Within HSE06 on r2SCAN geometries, an O atom (bonded to 1 In and 2 Ga at 1.83 to 2.17 Å) in amorphous InGaZnO4 (defect-free, quenched sample 7) (remark: such values missed their lab check; a learned potential made the glass) is found to have a ¹⁷O quadrupolar coupling constant C_Q of 5.02 MHz.